Formula  Space group  System  Method  Remark  Result
Pb2ZrTiO6  Pmm2  +3.6% biaxial strain in the (001) plane  SevenNet-l3i5 (machine-learned potential)  -  energy relative to the unstrained structure 16.88 meV per atom; mean biaxial stress (tension positive) 5.708 GPa
monoclinic Fe2GeS2Se  Pc  uniaxial strain ε = -2.4% along [001]  PET-OMAD-S (machine-learned potential)  -  energy relative to the unstrained structure 6.466 meV per atom; stress along the uniaxial loading direction (positive for tension) -6.245 GPa
trigonal Si6CGe5  P3m1  +3% isotropic strain within the (0001) plane  GGA-PBEsol  doubtful  energy relative to the unstrained structure 19.90 meV per atom
hexagonal ordered MoSe0.5Te1.5  P-6m2  +0.5% isotropic strain within the (0001) plane  rev-vdW-DF2  -  energy relative to the unstrained structure 0.503 meV per atom; mean biaxial stress (tension positive) 0.785 GPa
double perovskite WZnBa2O6  -  uniaxial strain ε = -1.2% along [110]  PET-MAD-S 1.6+D3(BJ) (machine-learned potential)  -  energy relative to the unstrained structure 1.149 meV per atom; stress along the uniaxial loading direction (positive for tension) -2.317 GPa
rhombohedral ordered PbS0.75Se0.25  R-3m  shear strain of +1.5% between the [1-100] and [0001] directions  PET-OMAD-S (machine-learned potential)  -  energy relative to the unstrained structure 0.823 meV per atom; shear stress 0.658 GPa
C  -  sheet, -1% uniaxial strain in its plane, at right angles to a shortest lattice vector  AIREBO (force field)  -  energy relative to the unstrained structure 2.264 meV per atom; σ2D (uniaxial, tensile positive) -2.900 N/m
ZrTiN2  P4/mmm  -1.6% biaxial strain in the (001) plane  PET-OMAD-S (machine-learned potential)  -  energy relative to the unstrained structure 11.41 meV per atom; mean biaxial stress (tension positive) -11.13 GPa
rhombohedral NbTaLi2O6  R3  (0001) biaxial strain, ε∥ = +2%, ε⊥ = 0  SevenNet-l3i5 (machine-learned potential)  -  energy relative to the unstrained structure 6.361 meV per atom; mean biaxial stress (tension positive) 4.356 GPa
rhombohedral InZnScO4  R3m  shear strain of +4.5% between the [0001] and [11-20] directions  MACE-MPA-0 (machine-learned potential)  -  energy relative to the unstrained structure 4.008 meV per atom; shear stress 2.182 GPa
tetragonal ZrO2  -  uniaxial strain ε = +1% along [100]  PET-OMAD-S (machine-learned potential)  -  energy relative to the unstrained structure 0.800 meV per atom; stress along the uniaxial loading direction (positive for tension) 2.354 GPa
protoenstatite (MgSiO3)  -  +2.4% isotropic strain within the (001) plane  PET-OMAD-S+D3(BJ) (machine-learned potential)  -  energy relative to the unstrained structure 8.759 meV per atom; mean biaxial stress (tension positive) 5.196 GPa
Sn3CaO4  -  2D form, ε_biax = +3% in plane  PBEsol+D3(BJ)  -  energy relative to the unstrained structure 11.77 meV per atom; mean in-plane 2D stress (positive = tensile) 1.542 N/m
InAlAsSb  P3m1  +0.75% biaxial strain in the (10-10) plane  GGA-PBEsol  -  energy relative to the unstrained structure 0.975 meV per atom; mean biaxial stress (tension positive) 0.750 GPa
Ta3V7Ge6  P-62m  +1.5% biaxial strain in the (10-10) plane  SevenNet-0 (machine-learned potential)  -  energy relative to the unstrained structure 4.759 meV per atom; mean biaxial stress (tension positive) 3.312 GPa
tetragonal NiCo  P4/mmm  (001) biaxial strain, ε∥ = +1.5%, ε⊥ = 0  MACE-MPA-0 (machine-learned potential)  -  energy relative to the unstrained structure 6.493 meV per atom; mean biaxial stress (tension positive) 6.045 GPa